Simulation summary

| formula | space group | functional | remark | excess enthalpy over a mechanical mixture of Fm-3m PaO2 and Fm-3m PaS2 [meV/atom] |
|---|---|---|---|---|
| PaSO | F-43m | MACE-MPA-0 (machine-learned potential) | doubtful: the cell and its end members may not have kept one structure | 471.0 |